## InTlCaBr4 in Cm
HSE06 hybrid DFT results
ω_max(Γ) of the simulation cell: 199.7 1/cm
energy relative to the composition-weighted average of CaTl2Br4 and CaIn2Br4 in their C2/m forms: 1.488 meV/atom